Calculated properties

crystal & case & theory & remark & result \\
\hline
V_O near the a-SiO$_{2}$/a-InGaZnO$_{4}$ interface & 2.2 Å into the amorphous InGaZnO4 from interface 1, total charge 0, reaction: the O vacancy + H2 → 2 H on its cations & RPBE + transition-state theory with a kT/h prefactor & one path at one site in one model; may include a change elsewhere in the stack; not checked against measurements & log10 k$_{f}$ (k$_{f}$ in s⁻¹, ZPE-corrected) at 125 °C 5.5; log10 k$_{f}$ (k$_{f}$ in s⁻¹, ZPE-corrected) at 400 °C 8.7; log10 of the ZPE-corrected reverse rate constant in s⁻¹ at 125 °C 5.9; log10 of the ZPE-corrected reverse rate constant in s⁻¹ at 400 °C 9.0 \\
N dangling bond bonded to three Ga in the Al$_{2}$O$_{3}$/GaN(0001) interfacial region & 1.1 Å into the GaN from interface 2, the N face, (000-1), of GaN against Al2O3, total charge +1, reaction: among the atoms of N-H + H on an anion, a step that breaks N-H and O-H and forms N-H, Al-O and O-H & HISS + transition-state theory with a kT/h prefactor & one path at one site in one model; a more direct path may be much lower; the reactants have a lower arrangement; not checked against measurements & log10 k$_{f}$ (k$_{f}$ in s⁻¹, ZPE-corrected) at 125 °C 1.9; log10 k$_{f}$ (k$_{f}$ in s⁻¹, ZPE-corrected) at 400 °C 6.7 \\
a Si dangling bond (backed by three Si) near the interface of Si2N2O on Si(001) & 1.0 Å into the Si from interface 2, total charge +1, reaction: Si-H + H in a bond of the channel → bare Si + H2 & HSE06 + transition-state theory with a kT/h prefactor & one path at one site in one model; the H2 is bound to the site; the reactants have a lower arrangement; this method missed its lab check & log10 k$_{f}$ (k$_{f}$ in s⁻¹, ZPE-corrected) at 125 °C 3.9; log10 k$_{f}$ (k$_{f}$ in s⁻¹, ZPE-corrected) at 400 °C 7.8 \\
Ga DB backed by three N atoms near the interface of SiO$_{2}$ with the polar faces of GaN & 0.7 Å into the GaN from interface 1, the Ga face, (0001), of GaN against SiO2, total charge 0, reaction: Ga• + H2O → Ga-OH + H & RPBE + transition-state theory with a kT/h prefactor & one path at one site in one model; the released atom ends up bonded, not free; may include a change elsewhere in the stack; not checked against measurements & log10 k$_{f}$ (k$_{f}$ in s⁻¹, ZPE-corrected) at 125 °C -4.0; log10 k$_{f}$ (k$_{f}$ in s⁻¹, ZPE-corrected) at 400 °C 3.1 \\
N dangling bond (backed by three Ga) near the interface of Si$_{3}$N$_{4}$ on the polar faces of Al$_{0.25}$Ga$_{0.75}$N & 0.9 Å into the Al0.25Ga0.75N from interface 2, the N face, (000-1), of Al0.25Ga0.75N against Si3N4, total charge 0, reaction: N-H + H′2 → N-H′ + HH′ & r2SCAN+rVV10 + transition-state theory with a kT/h prefactor & one path at one site in one model; an end point may not be fully relaxed; more than one step, with one saddle converged; not checked against measurements & log10 k$_{f}$ (k$_{f}$ in s⁻¹, ZPE-corrected) at 125 °C 2.5; log10 k$_{f}$ (k$_{f}$ in s⁻¹, ZPE-corrected) at 400 °C 7.0 \\
a Si dangling bond (backed by two Ge and one Si) near the interface of HfO2/SiO2 on Si0.75Ge0.25(001) strained to Si & 0.6 Å into the Si0.75Ge0.25 from interface 4, the lower (001) face of Si0.75Ge0.25 against SiO2, total charge 0, reaction: Si-H → bare Si + H in a nearby bond & HISS + transition-state theory with a kT/h prefactor & one path at one site in one model; the same calculation in HSE06 missed its lab check & log10 k$_{f}$ (k$_{f}$ in s⁻¹, ZPE-corrected) at 125 °C -22.3; log10 k$_{f}$ (k$_{f}$ in s⁻¹, ZPE-corrected) at 400 °C -7.7; log10 of the ZPE-corrected reverse rate constant in s⁻¹ at 125 °C 2.1; log10 of the ZPE-corrected reverse rate constant in s⁻¹ at 400 °C 6.8 \\
regular Si-O bond near the interface of SiO2 on Si0.5Ge0.5(001) strained to Si & 0.6 Å into the Si0.5Ge0.5 from interface 1, total charge 0, reaction: Si-O + H2 → Si-H + H-O & HISS + transition-state theory with a kT/h prefactor & one path at one site in one model; the reactants have a lower arrangement; not checked against measurements & log10 k$_{f}$ (k$_{f}$ in s⁻¹, ZPE-corrected) at 125 °C -17.6; log10 k$_{f}$ (k$_{f}$ in s⁻¹, ZPE-corrected) at 400 °C -4.9 \\
Si dangling bond back-bonded to two Si and one O near the Al$_{2}$O$_{3}$/Si(001) interface & 0.6 Å into the Si from interface 1, the upper (001) face of Si against Al2O3, total charge 0, reaction: Si-H + HF → Si-F + H2 & RPBE + transition-state theory with a kT/h prefactor & one path at one site in one model; not checked against measurements & log10 k$_{f}$ (k$_{f}$ in s⁻¹, ZPE-corrected) at 125 °C -3.7; log10 k$_{f}$ (k$_{f}$ in s⁻¹, ZPE-corrected) at 400 °C 3.3; log10 of the ZPE-corrected reverse rate constant in s⁻¹ at 125 °C -2.6; log10 of the ZPE-corrected reverse rate constant in s⁻¹ at 400 °C 4.0 \\
a Si dangling bond (backed by three N) near the interface of Si3N4 on GaN(1-100) & 5.0 Å into the amorphous Si3N4 from interface 2, total charge 0, reaction: Si• + H2 → Si-H + H & HSE06 + transition-state theory with a kT/h prefactor & one path at one site in one model; the bonds that change differ from those named; the released atom ends up bonded, not free; an end point may not be fully relaxed; not checked against measurements & log10 k$_{f}$ (k$_{f}$ in s⁻¹, ZPE-corrected) at 125 °C 9.5; log10 k$_{f}$ (k$_{f}$ in s⁻¹, ZPE-corrected) at 400 °C 11.1 \\
SiO$_{2}$/Si$_{0.75}$Ge$_{0.25}$(110) interface with the Si$_{0.75}$Ge$_{0.25}$ strained to Si & Si dangling bond (backed by three Si, a centre of the Pb family) near the interface, 0.7 Å into the Si0.75Ge0.25 from interface 2, total charge +1, reaction: Si-H + H in a bond of the channel → bare Si + H2 & r2SCAN + transition-state theory with a kT/h prefactor & one path at one site in one model; the H2 is bound to the site; the same calculation in HSE06 missed its lab check & log10 k$_{f}$ (k$_{f}$ in s⁻¹, ZPE-corrected) at 125 °C 3.0; log10 k$_{f}$ (k$_{f}$ in s⁻¹, ZPE-corrected) at 400 °C 7.3; log10 of the ZPE-corrected reverse rate constant in s⁻¹ at 125 °C 5.6; log10 of the ZPE-corrected reverse rate constant in s⁻¹ at 400 °C 8.8 \\
host O atom near the interface of a-HfO$_{2}$ on a-InGaZnO$_{4}$ & 4.1 Å into the amorphous InGaZnO4 from interface 2, total charge +1, reaction: O-H → H on another O, sought towards the channel's middle & HISS + transition-state theory with a kT/h prefactor & one path at one site in one model; not checked against measurements & log10 k$_{f}$ (k$_{f}$ in s⁻¹, ZPE-corrected) at 125 °C 4.9; log10 k$_{f}$ (k$_{f}$ in s⁻¹, ZPE-corrected) at 400 °C 8.4 \\
V_O near the a-Al$_{2}$O$_{3}$/a-InGa$_{3}$Zn$_{2}$O$_{8}$ interface & 5.1 Å into the amorphous Al2O3 from interface 2, total charge +1, reaction: H in the O vacancy → the vacancy + H on a nearby anion & HISS + transition-state theory with a kT/h prefactor & one path at one site in one model; not checked against measurements & log10 k$_{f}$ (k$_{f}$ in s⁻¹, ZPE-corrected) at 125 °C -12.3; log10 k$_{f}$ (k$_{f}$ in s⁻¹, ZPE-corrected) at 400 °C -1.8 \\
near-interface dangling-bond defect on a Si atom bonded to three C atoms, in SiO$_{2}$ on the polar (0001)/(000-1) surfaces of 4H-SiC & 0.8 Å into the 4H-SiC from interface 1, the Si face, (0001), of 4H-SiC against SiO2, total charge 0, reaction: Si-Cl + H2O → Si-OH + HCl & r2SCAN+rVV10 + transition-state theory with a kT/h prefactor & one path at one site in one model; an end point may not be fully relaxed; not checked against measurements & log10 k$_{f}$ (k$_{f}$ in s⁻¹, ZPE-corrected) at 125 °C -5.9; log10 k$_{f}$ (k$_{f}$ in s⁻¹, ZPE-corrected) at 400 °C 2.0 \\
an O vacancy near the interface of amorphous HfO2 on amorphous InGaZn4O7 & 5.4 Å into the amorphous HfO2 from interface 1, total charge +1, reaction: H in the O vacancy → the vacancy + H on a nearby anion & r2SCAN + transition-state theory with a kT/h prefactor & one path at one site in one model; not checked against measurements & log10 k$_{f}$ (k$_{f}$ in s⁻¹, ZPE-corrected) at 125 °C -15.0; log10 k$_{f}$ (k$_{f}$ in s⁻¹, ZPE-corrected) at 400 °C -3.4; log10 of the ZPE-corrected reverse rate constant in s⁻¹ at 125 °C 10.3; log10 of the ZPE-corrected reverse rate constant in s⁻¹ at 400 °C 11.6 \\
Si dangling bond back-bonded to two Si and one O near the HfO$_{2}$/Si(001) interface & 0.6 Å into the Si from interface 2, the lower (001) face of Si against HfO2, total charge 0, reaction: Si• + H2 → Si-H + H & r2SCAN + transition-state theory with a kT/h prefactor & one path at one site in one model; the released atom ends up bonded, not free; the same calculation in HSE06 missed its lab check & log10 k$_{f}$ (k$_{f}$ in s⁻¹, ZPE-corrected) at 125 °C 6.5; log10 k$_{f}$ (k$_{f}$ in s⁻¹, ZPE-corrected) at 400 °C 9.4; log10 of the ZPE-corrected reverse rate constant in s⁻¹ at 125 °C 5.7; log10 of the ZPE-corrected reverse rate constant in s⁻¹ at 400 °C 8.9 \\
an O vacancy near the interface of SiO2 on Si(001) (model 2) & 5.0 Å into the amorphous SiO2 from interface 1, total charge 0, reaction: Si-Si + H2O → Si-OH + H-Si & HSE06 + transition-state theory with a kT/h prefactor & one path at one site in one model; may include a change elsewhere in the stack; not checked against measurements & log10 k$_{f}$ (k$_{f}$ in s⁻¹, ZPE-corrected) at 125 °C -3.1; log10 k$_{f}$ (k$_{f}$ in s⁻¹, ZPE-corrected) at 400 °C 3.7; log10 of the ZPE-corrected reverse rate constant in s⁻¹ at 125 °C -25.2; log10 of the ZPE-corrected reverse rate constant in s⁻¹ at 400 °C -9.4 \\
Si2=N• dangling bond near the Si$_{3}$N$_{4}$/Si(001) interface & 1.6 Å into the amorphous Si3N4 from interface 1, total charge 0, reaction: N• + H2 → N-H + H & LC-ωPBE + transition-state theory with a kT/h prefactor & one path at one site in one model; the dangling bond's spin starts on another atom; the bonds that change differ from those named; not checked against measurements & log10 k$_{f}$ (k$_{f}$ in s⁻¹, ZPE-corrected) at 125 °C -3.6; log10 k$_{f}$ (k$_{f}$ in s⁻¹, ZPE-corrected) at 400 °C 3.4; log10 of the ZPE-corrected reverse rate constant in s⁻¹ at 125 °C -0.9; log10 of the ZPE-corrected reverse rate constant in s⁻¹ at 400 °C 5.0 \\
V_O near the a-ZrO$_{2}$/a-SiO$_{2}$ interface & 5.6 Å into the amorphous ZrO2 from interface 1, total charge +1, reaction: H in the O vacancy → the vacancy + H on a nearby anion & r2SCAN + transition-state theory with a kT/h prefactor & one path at one site in one model; not checked against measurements & log10 k$_{f}$ (k$_{f}$ in s⁻¹, ZPE-corrected) at 125 °C -19.5; log10 k$_{f}$ (k$_{f}$ in s⁻¹, ZPE-corrected) at 400 °C -6.1 \\
an O vacancy near the interface of amorphous Al2O3 on amorphous InGaZn4O7 & 0.7 Å into the amorphous Al2O3 from interface 1, total charge +1, reaction: H in the O vacancy → the vacancy + H on a nearby anion & r2SCAN + transition-state theory with a kT/h prefactor & one path at one site in one model; not checked against measurements & log10 k$_{f}$ (k$_{f}$ in s⁻¹, ZPE-corrected) at 125 °C -8.4; log10 k$_{f}$ (k$_{f}$ in s⁻¹, ZPE-corrected) at 400 °C 0.6 \\
O3≡Ge• dangling bond near the GeO$_{2}$/Ge(001) interface & 3.7 Å into the amorphous GeO2 from interface 2, total charge 0, reaction: Ge-H + HF → Ge-F + H2 & r2SCAN+rVV10 + transition-state theory with a kT/h prefactor & one path at one site in one model; not checked against measurements & log10 k$_{f}$ (k$_{f}$ in s⁻¹, ZPE-corrected) at 125 °C -8.6; log10 k$_{f}$ (k$_{f}$ in s⁻¹, ZPE-corrected) at 400 °C 0.4; log10 of the ZPE-corrected reverse rate constant in s⁻¹ at 125 °C -9.4; log10 of the ZPE-corrected reverse rate constant in s⁻¹ at 400 °C 0.0 \\
regular Si-Si bond near the interface of SiO2 on relaxed Si0.25Ge0.75(001) & 0.7 Å into the Si0.25Ge0.75 from interface 2, total charge 0, reaction: Si-Si + H2 → Si-H + H-Si & RPBE + transition-state theory with a kT/h prefactor & one path at one site in one model; a route with other bond changes is lower; not checked against measurements & log10 k$_{f}$ (k$_{f}$ in s⁻¹, ZPE-corrected) at 125 °C -5.9; log10 k$_{f}$ (k$_{f}$ in s⁻¹, ZPE-corrected) at 400 °C 2.0; log10 of the ZPE-corrected reverse rate constant in s⁻¹ at 125 °C -10.3; log10 of the ZPE-corrected reverse rate constant in s⁻¹ at 400 °C -0.6 \\
V_O near the a-HfO$_{2}$/a-In$_{3}$GaZn$_{2}$O$_{8}$ interface & 2.0 Å into the amorphous HfO2 from interface 1, total charge +2, reaction: H in the O vacancy + H on a nearby anion → the vacancy + H2 & HSE06 + transition-state theory with a kT/h prefactor & one path at one site in one model; not checked against measurements & log10 k$_{f}$ (k$_{f}$ in s⁻¹, ZPE-corrected) at 125 °C 7.2; log10 k$_{f}$ (k$_{f}$ in s⁻¹, ZPE-corrected) at 400 °C 9.8; log10 of the ZPE-corrected reverse rate constant in s⁻¹ at 125 °C 10.1; log10 of the ZPE-corrected reverse rate constant in s⁻¹ at 400 °C 11.5 \\
V_O near the a-HfO$_{2}$/a-In$_{2}$O$_{3}$ interface & 6.5 Å into the amorphous In2O3 from interface 1, total charge +2, reaction: H in the O vacancy + H on a nearby anion → the vacancy + H2 & r2SCAN + transition-state theory with a kT/h prefactor & one path at one site in one model; the reactants have a lower arrangement; not checked against measurements & log10 k$_{f}$ (k$_{f}$ in s⁻¹, ZPE-corrected) at 125 °C 3.4; log10 k$_{f}$ (k$_{f}$ in s⁻¹, ZPE-corrected) at 400 °C 7.5 \\
V_O near the a-Al$_{2}$O$_{3}$/a-InGaZnO$_{4}$ interface & 1.5 Å into the amorphous InGaZnO4 from interface 1, total charge +1, reaction: H in the O vacancy → the vacancy + H on a nearby anion & HISS + transition-state theory with a kT/h prefactor & one path at one site in one model; not checked against measurements & log10 k$_{f}$ (k$_{f}$ in s⁻¹, ZPE-corrected) at 125 °C -6.2; log10 k$_{f}$ (k$_{f}$ in s⁻¹, ZPE-corrected) at 400 °C 1.8; log10 of the ZPE-corrected reverse rate constant in s⁻¹ at 125 °C -0.4; log10 of the ZPE-corrected reverse rate constant in s⁻¹ at 400 °C 5.3 \\